First-principles data

Crystal	Symmetry	System	experiment	Theory	Remark	Result
K3Au3Sb2	R-3m	Ge substituting for Sb, 1 in 8	-	PET-OMAD-S (machine-learned potential)	-	substitutional energy 0.7 eV
NiPd2PtSiGe3	Pm, no. 6	-	-	LAK	doubtful: it includes the strain energy of another functional's geometry	ΔEf -0.3 eV atom⁻¹
Li8SeS3O16	P1, no. 1	-	-	r²SCAN	doubtful	hole effective mass mh* harmonically averaged over directions 8.470 m₀
Si3Ge2Sn	P3m1, no. 156	-	-	PBEsol	-	a 4.037 Å; unit cell dimension c 9.877 Å
SiGe	Iba2	neutral Ge interstitial, 32-atom cell	-	GFN1-xTB (tight binding)	-	average DOS within approximately ±0.4 eV of the Fermi level 0.246 states/eV per atom
hexagonal CdTe(11-20) surface	-	9.4 Å film	CdTe (F-43m): electron affinity = 4.28 eV (p-type)	PBEsol	-	electron affinity 4.0 eV
NbTiO4(100) surface	Cmmm, no. 65	6.6 Å film	-	LDA	-	vacuum work function 5.0 eV
SbTaS2Se2	P-6m2, no. 187	substitutional iodine impurity at the sulfur site, 25% I	-	PBE+D3(BJ)	-	a 3.515 Å; unit cell dimension c 12.93 Å; average distance from the impurity site to the 3 nearest atoms 3.238 Å; change in average atomic volume 5.718 %